With RPBE//rev-vdW-DF2, we obtain for the decomposition of surface-bound Ta(CH3)2Cl2 to surface-bound Ta(CH3)Cl2 and CH3 on aluminum-terminated Al3Ta(110) (remark: this method puts whole depositions too far uphill) an energy of reaction with all species adsorbed separately of -0.06 eV.
With RPBE//r2SCAN+rVV10, we obtain for the reaction O-H* + O-Hf(NEtMe)3* → (O)2Hf(NEtMe)2* + HNEtMe (later ligand exchange; following O-H* + Hf(NEtMe)4 → O-Hf(NEtMe)3* + HNEtMe; the grafted Hf is bonded to two O of the surface) on amorphous InGaZnO4 with 6.9 OH per nm² (1.16 nm² cell) (remark: not checked against measurements; one patch of a glass that a learned potential made) an overall reaction energy to separated products, best site found of 0.34 eV.
With r2SCAN+rVV10//rev-vdW-DF2, we obtain for the surface reaction Si2H6_ads → SiH3SiH2_ads + H_ads on Mo(110) with 10.7 × 10¹⁴ cm⁻² of preadsorbed O (surface cell area 1.12 nm²) (remark: not checked against measurements; the layer rearranges into a higher form than its reference, and a lower one may exist; an adsorbate has partly split; an adsorbed state may be short-lived; it may split as it lands; the layer rearranges into a lower form than its reference; the layer has a lower arrangement that the search missed) an energy of reaction with all species adsorbed separately of -1.22 eV.
Calculations on the reaction MoCl5 → MoCl4* + Cl* at a full inhibitor layer of aniline (bound by aniline + OH* → C6H6N* + H2O; 3.9 per nm²), less one molecule per cell, on a-Ta2O5 (4.7 OH/nm²) (1.27 nm² supercell) with rev-vdW-DF2//r2SCAN+rVV10 (remark: not checked against measurements; a product has no bond to the surface, and might desorb; one patch of a glass that a learned potential made; the slab has a lower form) yield a reaction energy to the adsorbed products, relative to the separated reactants of -0.72 eV.
Calculations on the reaction O-[C3H9Si]* + MoCp2H2 → O-MoH(C5H5)2* + [C3H9Si]H (MoCp2H2 = bis(cyclopentadienyl)dihydridomolybdenum) at a full inhibitor layer of (dimethylamino)trimethylsilane (bound by SiMe3(NMe2) + H* → SiC3H9* + C2H7N; 2.7 per nm²) on a-Al2O3 (7.2 OH/nm²) (1.11 nm² supercell) with HSE06-D3(BJ)//r2SCAN+rVV10 (remark: not checked against measurements; one patch of a glass that a learned potential made; the slab has a lower form) yield a reaction energy to the adsorbed products, relative to the separated reactants of 1.14 eV and an overall reaction energy, separated reactants to separated products of 1.58 eV.
Calculations on the reaction Mo(NMe2)4 → C8H23MoN4* + H* (by C-H scission; Mo(NMe2)4 = tetrakis(dimethylamido)molybdenum) at a full inhibitor layer of acetylacetone (enol) (bound by Hacac → C5H7O2* + ½ H2; 2.7 per nm²), less one molecule per cell, on bare W(110) (1.48 nm² cell) with optB88-vdW//r2SCAN+rVV10 (remark: not checked against measurements) yield a reaction energy to the adsorbed products, relative to the separated reactants of -1.51 eV.
With rev-vdW-DF2//r2SCAN+rVV10, we obtain for the etch step (*Si)2(*SiBr)SiBr + Br2(g) → (*Si)2SiBr2 + *SiBr2 (Br2 breaking the Si-Si dimer bond) on Si(100)-(2×1) passivated with one Br per dimer atom (two per dimer) (1.18 nm² surface cell) (remark: not checked against measurements; a ligand bridges two atoms, which the equation doesn't show) a reaction energy relative to the separated reactants of 0.16 eV.
Calculations on the dissociation of Ta(NH)Cl4* into TaNCl4* and H* on N-terminated ε-TaN(10-11) with r2SCAN+rVV10//rev-vdW-DF2 (remark: this method puts whole depositions too far uphill; a bond is so stretched that an adsorbate may be little more than its pieces) yield an energy of reaction with all species adsorbed separately of 0.34 eV.
With r2SCAN+rVV10//rev-vdW-DF2, we obtain for the reaction RuO(EtCp)* → Ru(EtCp)* + O* on Ru(0001) (remark: this method puts whole depositions too far uphill) an energy of reaction with all species adsorbed separately of -0.72 eV.
With r2SCAN+rVV10, we obtain for the reaction Si-F + H2O → Si-OH + HF of one molecule with one Si-F bond in amorphous fluorinated silicon oxide (SiOF) with 7 at.% fluorine (simulation cell Si36F8O68) (lowest located in a site search for this bond type) (remark: this method missed its lab check on reaction energies; the glass is a bond-switching model) a reaction energy (relative to the gas-phase molecule and pristine glass, by-product in the gas phase, negative if exothermic) of 0.25 eV.
Calculations on C2H5* + O* → CH3CH* + OH* on Cu(111) with rev-vdW-DF2 (remark: not checked against measurements) yield an energy of reaction with all species adsorbed separately of 0.07 eV.
Calculations on the reaction O-WF5* + H → O-WF4* + HF (ligand's removal by a hydrogen atom; following O-H* + WF6 → O-WF5* + HF; the grafted W is bonded to one O of the surface) on α-cristobalite SiO2(101) with 4.9 single silanols per nm² (1.63 nm² cell) with r2SCAN+rVV10 (remark: not checked against measurements) yield an overall reaction energy ΔE (isolated reactants → isolated products) of -0.92 eV, an energy of the separated products relative to the separated reactants for the best site identified of -1.08 eV, a ΔE (separated reactants → adsorbed products, before desorption) of -1.07 eV and a desorption energy of the gaseous byproduct of 0.16 eV.
With HSE06-D3(BJ)//r2SCAN+rVV10 with a CCSD(T) cluster correction, we obtain for the reaction H* + H* → H2(g) (recombinative desorption) at the two atoms of one dimer (Si-H and Sn-H) on H/Si(001)-(2×1) (2.36 nm² surface cell) (remark: not checked against measurements; the surface rearranged as it relaxed) an energy change of reaction, final state = separated products of 1.49 eV, a pre-desorption reaction energy (to adsorbed products) of 1.42 eV and a desorption energy E_des (gaseous product) of 0.07 eV.
Calculations on the reaction AcOH → C2H3O2* + H* (by C-H scission; AcOH = acetic acid) on Co(0001) (clean surface) (0.84 nm² supercell) with RPBE//r2SCAN+rVV10 (remark: not checked against measurements) yield a reaction energy to the adsorbed products, relative to the separated reactants of 0.60 eV.
Calculations on the decomposition of surface-bound SiBrN(CH3)2 to surface-bound N(CH3)2 and SiBr on silicon-terminated Mo3Si(110) with RPBE//rev-vdW-DF2 (remark: not checked against measurements) yield an energy of reaction with all species adsorbed separately of 0.22 eV.
With optB88-vdW//r2SCAN+rVV10, we obtain for the reaction F* + SiMe3(NMe2) → NMe2* + SiMe3F (SiMe3(NMe2) = (dimethylamino)trimethylsilane) on TiN(111) fully covered by F atoms sitting where the next N layer would be (0.93 nm² supercell) (remark: not checked against measurements) an overall reaction energy, separated reactants to separated products of 0.72 eV.